[EAM (force field)] monoclinic Mo₃Ni₂ (#12): elastic Debye temperature = 389.2 K
[PBE+D3(BJ)] tetragonal ordered Al₀.₅Ga₀.₅Sb (#115): elastic Debye temperature = 267.0 K
[MACE-MPA-0 (machine-learned potential)] monoclinic SnGeSi₄O₁₂ (#5): elastic Debye temperature = 421.1 K
[PET-MAD-S 1.6 (machine-learned potential)] CaZn3Cu2 (P6/mmm): elastic Debye temperature = 320.9 K